Within scalar-relativistic MP2, the isolated neutral He–Li diatomic system (state: lowest found, energy reference: free atoms) (remark: not checked against measurements) is found to have a V(r = 2 Å) of 0.259 eV, a V(r = 2.2 Å) of 0.210 eV, a V(r = 2.4 Å) of 0.166 eV, a V(r = 2.6 Å) of 0.127 eV, a V(r = 2.8 Å) of 0.095 eV and a V(r = 3 Å) of 0.069 eV.

Within r2SCAN+rVV10, a free-standing (111) film of 5 cation layers cut from monoclinic (P21/c) Hf0.5Zr0.5O2 (Hf and Zr in alternate planes, in-plane lattice relaxed, with areas as cut, bare) (remark: this method missed its lab check) is found to have an expansion (+) or contraction (−) of the 1–2 cation layer spacing relative to bulk (numbering starts at the outermost layer, both faces averaged) of 0.8 % and an expansion (+) or contraction (−) of the 2–3 cation layer spacing relative to bulk (numbering starts at the outermost layer, both faces averaged) of 1.4 %.

Within r2SCAN+rVV10, the reaction [C6H5N]H* + Hf(NEtMe)4 → [C6H5N]Hf(NEtMe)3* + HNEtMe (Hf(NEtMe)4 = tetrakis(ethylmethylamido)hafnium) at a full inhibitor layer of aniline (bound by aniline + OH* → C6H6N* + H2O; 4.2 per nm²) on amorphous HfO$_{2}$ film surface with an areal OH density of 6.7/nm² (surface cell area 1.19 nm²) (remark: an unconfirmed saddle; one patch of a glass that a learned potential made) is found to have an atoms-in-molecules (AIM) charge of the reacting H atom at the transition state of 0.45 e and an atoms-in-molecules (AIM) charge of the reacting Hf atom at the transition state of 2.41 e.

splitting of Mo(CO)2(NO)* into co-products Mo(CO)2* and NO* on the (321) face of molybdenum was studied in RPBE//rev-vdW-DF2 (remark: this method puts whole depositions too far uphill), where its Δ$_{r}$E for separately adsorbed species equals -0.20 eV.

Within HSE06 on r2SCAN geometries, an O atom (bonded to 1 Ga and 3 Zn; 2.87 Å from the defect) at an O vacancy holding two H (charge +2; as one H on metal and a hydroxyl; the missing O was bonded to 2 Ga and 1 Zn; nearest metals Ga at 1.8 Å, Zn at 1.9 Å, Ga at 2.0 Å, Ga at 3.2 Å and Ga at 3.4 Å) in amorphous In-Ga-Zn oxide (In:Ga:Zn = 1:1:4) (remark: such values missed their lab check; a learned potential made the glass) is found to have a ¹⁷O quadrupole coupling constant (C_Q) of -3.37 MHz.

Within r2SCAN+rVV10, the etch step (*Ge)GeF3 + HF(g) → *GeH + GeF4(g) (HF breaking the last Ge-Ge back bond; once the site has reacted with 2 F2) on Ge(100)-(2×1), with one F on each dimer atom (1.28 nm² cell) (remark: its k-points omit Γ, so the gap may be too wide) is found to have a HOMO level of the slab before the etch step (E$_{vac}$ = 0) of -7.50 eV and a LUMO level of the slab before the etch step (E$_{vac}$ = 0) of -6.06 eV.

An O atom (bonded to 2 In and 1 Zn; 2.92 Å from the defect) at an O vacancy holding one H (charge +1; as H on metal; the missing O was bonded to 3 In and 1 Ga; nearest metals Ga at 2.1 Å, In at 2.2 Å, In at 2.3 Å, In at 2.6 Å and Zn at 3.6 Å) in amorphous In-Ga-Zn oxide (In:Ga:Zn = 3:2:1) was studied in LAK on r2SCAN geometries (remark: such values missed their lab check; a learned potential made the glass), where its ¹⁷O quadrupole coupling constant (C_Q) equals 5.28 MHz.

Within rev-vdW-DF2, Ni(CH3CH(CH3)NCHCHNC(CH3)CH3)(iPr-dad) adsorbed on Ni/Si-terminated NiSi(111) (iPr-dad: 1,4-diisopropyl-1,4-diazabutadiene) is found to have a Bader charge on the adsorbate (net) of -1.88 e, a Δφ on adsorption at 1.54 nm² per adsorbate of -1.54 eV and a highest harmonic wavenumber of the adsorbate of 3055 cm⁻¹.